Simulation summary

Ag2Ga2GeO6 (C2/m); r2SCAN with spin–orbit coupling; undoped Seebeck coefficient (900 K) -543 μV/K
ZnInAlSe4 (I-4); r2SCAN with spin–orbit coupling; undoped Seebeck coefficient (a, 900 K) -679 μV/K; undoped Seebeck coefficient (c, 900 K) -627 μV/K
As2Se2S (C2/m); r2SCAN with spin–orbit coupling (remark: The undoped crystal's own electrons and holes change the coefficient by 10 μV/K or more up to 10¹⁸ per cm³ at 600 K and up to 10¹⁹ at 900 K, and the second set's often at heavier doping and lower temperature too. Those values, of which some even have their sign reversed, hang on the gap, and on giving electrons and holes the same relaxation time. r2SCAN usually makes a gap too narrow. HSE06 gives these bands a gap of 1.08 eV); undoped Seebeck coefficient (600 K) -360 μV/K; undoped Seebeck coefficient (900 K) -270 μV/K
SrRh2Ga2 (Fddd); r2SCAN with spin–orbit coupling (remark: The undoped crystal's own electrons and holes change the coefficient by 10 μV/K or more up to 10¹⁹ per cm³ at 300 K, up to 10²⁰ at 600 K and up to 10²¹ at 900 K, and the second set's often at heavier doping and lower temperature too. Those values, of which some even have their sign reversed, hang on the gap, and on giving electrons and holes the same relaxation time. HSE06 gives these bands a gap of 0.05 eV); undoped Seebeck coefficient (300 K) -77 μV/K; undoped Seebeck coefficient (600 K) -38 μV/K; undoped Seebeck coefficient (900 K) -30 μV/K